With r²SCAN+rVV10, we obtain for the reaction O-H* + Ru(dmbd)(CO)3 → O-Ru(CO)3(dmbd·H)* (Ru(dmbd)(CO)3 = tricarbonyl(2,3-dimethylbutadiene)ruthenium) at a full inhibitor layer of acetic acid (bound by AcOH + OH* → C2H3O2* + H2O; 0.7 per nm²) on methylated amorphous SiO$_2$ as a model for SiOCH, with 2.8 Si–CH$_3$ nm⁻² and 1.4 OH nm⁻² (surface cell area 1.45 nm²) (remark: an unconfirmed saddle; one patch of a glass that a learned potential made; the slab may have a lower form) a H–C distance between the reacting atoms in the transition state of 1.22 Å, a Ru–O distance between the reacting atoms in the transition state of 3.75 Å, an O–H distance between the reacting atoms in the transition state of 1.81 Å and a Ru–C distance between the reacting atoms in the transition state of 2.35 Å.